{"compound": "Co5IrTi2", "space_group": "Amm2", "method": "HSE06", "density of states within about 0.2 eV of the Fermi level [states/eV per atom]": 0.638}
{"compound": "AlZnSbS", "space_group": "R3m", "method": "PBEsol", "shear modulus (Hill average) [GPa]": 27.69, "Young's modulus (Hill average) [GPa]": 71.43, "elastic constant C11 [GPa]": 93.67, "elastic constant C12 [GPa]": 36.41, "elastic constant C13 [GPa]": 33.52, "elastic constant C33 [GPa]": 117.2}
{"compound": "Zn3HgCdSe5", "space_group": "Imm2", "method": "PET-OMAD-S (machine-learned potential)", "volume [Å³/atom]": 24.7}
{"compound": "ordered InAs0.75Sb0.25", "space_group": "R3m", "system": "-1.5% equibiaxial strain in (0001)", "method": "LDA", "volume [Å³/atom]": 28.5}